Al2W3Zr3C4 [P3m1, No. 156], neutral Al vacancy defect (next to 6 Al, 3 W and 3 Zr), 48-atom cell / DFT-r2SCAN / average outward movement of the atoms coordinating the defect site -0.008 Å / greatest distance moved by any host atom 0.049 Å
Sn4S7Te [Pm, No. 6], neutral Sn on the S site (site 4 of 7), 24-atom cell / r2SCAN+D3(BJ) / average outward movement of the atoms coordinating the defect site 0.062 Å / greatest distance moved by any host atom 0.677 Å
Sr2UCu2S5 [C2/m], neutral Sr vacancy, 30-atom cell / DFT-PBEsol / average outward movement of the atoms coordinating the defect site 0.042 Å / greatest distance moved by any host atom 0.151 Å
Hf5TaC4N2 [P-3m1], neutral Hf vacancy (site 3 of 3), 36-atom cell / DFT-r2SCAN / average outward movement of the atoms coordinating the defect site 0.109 Å / greatest distance moved by any host atom 0.148 Å
Al5AgCoRu3 [Cm, No. 8], neutral Al vacancy defect (next to 2 Ag, 4 Al, 1 Co and 3 Ru), 30-atom cell / DFT-r2SCAN / average outward movement of the atoms coordinating the defect site -0.071 Å / greatest distance moved by any host atom 0.197 Å
RuZnSn4 [I4/mcm], neutral Zn vacancy, 24-atom cell / DFT-r2SCAN / average outward movement of the atoms coordinating the defect site -0.043 Å / greatest distance moved by any host atom 0.140 Å
CoPt4Ni3Si4 [Pm], neutral Si vacancy (next to 2 Co, 4 Ni and 3 Pt), 24-atom cell / DFT-r2SCAN / average outward movement of the atoms coordinating the defect site 0.006 Å / greatest distance moved by any host atom 0.226 Å
In5CuPd6 [C2/m, No. 12], neutral Cu on the In site (site 3 of 3), 24-atom cell / DFT-r2SCAN / average outward movement of the atoms coordinating the defect site -0.022 Å / greatest distance moved by any host atom 0.073 Å
Na3BS3 [C2/c, No. 15], neutral Na vacancy defect (site 1 of 2), 28-atom cell / DFT-r2SCAN / average outward movement of the atoms coordinating the defect site -0.014 Å / greatest distance moved by any host atom 0.260 Å
WNb2TiC2 [Pm, No. 6], neutral W vacancy defect (site 2 of 2), 24-atom cell / DFT-r2SCAN / average outward movement of the atoms coordinating the defect site 0.056 Å / greatest distance moved by any host atom 0.130 Å
Y6Rh5Pd [Cmmm], neutral Y vacancy (next to 2 Pd and 6 Rh), 36-atom cell / DFT-r2SCAN / average outward movement of the atoms coordinating the defect site 0.172 Å / greatest distance moved by any host atom 0.416 Å
SnPd5Se [P4/mmm, No. 123], neutral Se vacancy defect, 28-atom cell / DFT-r2SCAN / average outward movement of the atoms coordinating the defect site -0.073 Å / greatest distance moved by any host atom 0.076 Å
Co2RhNb8Sb4 [I-42m, No. 121], neutral Co vacancy defect, 30-atom cell / DFT-r2SCAN / average outward movement of the atoms coordinating the defect site -0.052 Å / greatest distance moved by any host atom 0.121 Å
Tl2WCl4Br2 [C2/m], neutral Br vacancy, 36-atom cell / DFT-r2SCAN / average outward movement of the atoms coordinating the defect site 0.265 Å / greatest distance moved by any host atom 0.266 Å
AgRh4La2Sb3 [P-4m2, No. 115], neutral La on the Rh site (site 2 of 3), 30-atom cell / DFT-r2SCAN / average outward movement of the atoms coordinating the defect site 0.344 Å / greatest distance moved by any host atom 0.383 Å
CdZnS2 [Cm], neutral Cd vacancy (site 1 of 2), 32-atom cell / DFT-r2SCAN / average outward movement of the atoms coordinating the defect site -0.096 Å / greatest distance moved by any host atom 0.202 Å
Ti8Al4C3N [P2/m], neutral Al vacancy (site 2 of 2), 32-atom cell / DFT-r2SCAN / average outward movement of the atoms coordinating the defect site 0.003 Å / greatest distance moved by any host atom 0.031 Å
Pt2Rh [I4/mmm, No. 139], neutral Rh vacancy defect, 27-atom cell / DFT-r2SCAN / average outward movement of the atoms coordinating the defect site -0.060 Å / greatest distance moved by any host atom 0.077 Å
AlGaNAs [Cm, No. 8], neutral Al vacancy defect (next to 3 N), 36-atom cell / DFT-PBEsol (remark: doubtful: the result may have an error that comes from the set-up or the analysis) / average outward movement of the atoms coordinating the defect site 0.379 Å
Mg2InGa [P4/mmm], neutral Ga vacancy, 32-atom cell / DFT-r2SCAN / average outward movement of the atoms coordinating the defect site -0.019 Å / greatest distance moved by any host atom 0.147 Å
AgCoBa2N [P4/mmm, No. 123], neutral Co vacancy defect, 30-atom cell / DFT-r2SCAN (remark: doubtful) / average outward movement of the atoms coordinating the defect site 0.184 Å / greatest distance moved by any host atom 0.184 Å
Co5Ir [Cm, No. 8], neutral Co vacancy defect (site 2 of 5), 36-atom cell / DFT-PBEsol / average outward movement of the atoms coordinating the defect site -0.013 Å / greatest distance moved by any host atom 0.050 Å
Pu4SeS3 [Pm-3m, No. 221], neutral S vacancy defect, 32-atom cell / DFT-PBEsol / average outward movement of the atoms coordinating the defect site 0.038 Å / greatest distance moved by any host atom 0.042 Å
Al2GaIn4As7 [Cm, No. 8], neutral As vacancy defect (site 1 of 7), 42-atom cell / DFT-r2SCAN / average outward movement of the atoms coordinating the defect site -0.159 Å / greatest distance moved by any host atom 0.932 Å
InCaGe [P63/mmc, No. 194], neutral Ca vacancy defect (next to 6 Ge), 36-atom cell / DFT-r2SCAN / average outward movement of the atoms coordinating the defect site 0.014 Å / greatest distance moved by any host atom 0.106 Å
IrRuO4 [Cmmm, No. 65], neutral O vacancy defect (next to 2 Ir and 1 Ru), 24-atom cell / DFT-r2SCAN / average outward movement of the atoms coordinating the defect site -0.091 Å / greatest distance moved by any host atom 0.098 Å
NiCoY2B2N2 [P-4m2, No. 115], neutral Y vacancy defect, 32-atom cell / DFT-r2SCAN / average outward movement of the atoms coordinating the defect site 0.094 Å / greatest distance moved by any host atom 0.134 Å
Si4GeSn3 [Pmm2, No. 25], neutral Si on the Sn site (next to 1 Ge, 2 Si and 1 Sn), 32-atom cell / DFT-r2SCAN / average outward movement of the atoms coordinating the defect site -0.172 Å / greatest distance moved by any host atom 0.177 Å
Ca2BaAs2O8 [R-3, No. 148], neutral O vacancy defect (2-fold site), 26-atom cell / DFT-r2SCAN / average outward movement of the atoms coordinating the defect site -0.133 Å / greatest distance moved by any host atom 0.232 Å
Y4BiAsTe2 [P2/m], neutral Bi vacancy, 32-atom cell / DFT-r2SCAN / average outward movement of the atoms coordinating the defect site -0.103 Å / greatest distance moved by any host atom 0.121 Å
Zn2AgSc [F-43m, No. 216], neutral Sc vacancy defect, 32-atom cell / DFT-r2SCAN / average outward movement of the atoms coordinating the defect site -0.428 Å / greatest distance moved by any host atom 0.859 Å
SnGe3S2Se2 [R3m, No. 160], neutral Ge vacancy defect (site 2 of 3), 32-atom cell / DFT-PBEsol / average outward movement of the atoms coordinating the defect site 0.013 Å / greatest distance moved by any host atom 0.310 Å